When S on As's site at the perfect screw dislocation in gallium arsenide in F-43m (Burgers vector 1/2⟨110⟩, line along ⟨110⟩, core structure: glide set, reconstructed with a double period, one defect per 16.0 Å of line) is calculated with r2SCAN (remark: not checked against measurements), the transition level above the bulk valence band (+1/-1, at the core) is 0.40 eV.
When the Al vacancy at the threading edge (a-type) dislocation in aluminum nitride in P6_3mc (Burgers vector 1/3⟨11-20⟩, line along [0001], glide plane (1-100), core structure: 4 ring, one defect per 10.0 Å of line) is calculated with r2SCAN (remark: not checked against measurements), the transition level above the bulk valence band (-1/-2, in the bulk) is 1.90 eV and the transition level above the bulk valence band (-2/-3, in the bulk) is 2.48 eV.
When the Si vacancy at the Si core of the basal 30° Shockley partial in SiC in P63mc (4H polytype, Burgers vector 1/3⟨1-100⟩, line along ⟨11-20⟩, glide plane (0001), core structure: glide set, with its core atoms paired along the line, one defect per 12.3 Å of line) is calculated with r2SCAN (remark: not checked against measurements; a neighbour fills the vacancy at the core or in the bulk), the transition level above the bulk valence band (+2/+1, at the core) is 0.71 eV, the transition level above the bulk valence band (+1/0, at the core) is 1.11 eV, the transition level above the bulk valence band (0/-1, at the core) is 1.30 eV, the transition level above the bulk valence band (-1/-2, at the core) is 1.99 eV, the transition level above the bulk valence band (+2/+1, in the bulk) is 0.93 eV and the transition level above the bulk valence band (+1/-1, in the bulk) is 1.42 eV.
We ran r2SCAN on Si on Ga's site at the threading screw (c-type) dislocation in gallium nitride in P6_3mc (b = [0001], line direction [0001], lowest-energy core found, one defect every 10.4 Å along the line) (remark: not checked against measurements) and found that its transition level above the bulk valence band (+1/-1, at the core) is 2.11 eV.
We ran r2SCAN on interstitial Ag at the 30° Shockley partial in silicon in Fd-3m (Burgers vector 1/6⟨112⟩, line along ⟨110⟩, glide plane (111), core structure: glide set, with its core atoms paired along the line, one defect per 15.4 Å of line) (remark: not checked against measurements) and found that its transition level above the bulk valence band (+1/0, at the core) is 0.61 eV.
We ran r2SCAN on Ge on P's site at the perfect screw dislocation in GaP in F-43m (Burgers vector 1/2⟨110⟩, line along ⟨110⟩, core structure: glide set, reconstructed with a double period, one defect per 15.4 Å of line) (remark: not checked against measurements) and found that its transition level above the bulk valence band (+1/-1, at the core) is 0.42 eV and its transition level above the bulk valence band (0/-1, in the bulk) is 0.12 eV.